{"formula": "clean Cu(111)", "case": "surface Cu atom (bonded to H and 9 Cu, and to Si of the adsorbate; 0.1 Å above the adsorbate-free surface's top heavy atom) beside the adsorbed product of the step SiH2Cl* → SiH2* + Cl* (earlier: SiH2Cl2 dissociates at its bond to Cl), coverage 1.14 per nm²", "xc": "r2SCAN on r2SCAN+rVV10 geometries", "remark": "the product may have lower forms", "Bader charge of Cu (ground state) [e]": 0.06, "Bader charge of Cu (with the core hole, counting its charge) [e]": 0.57}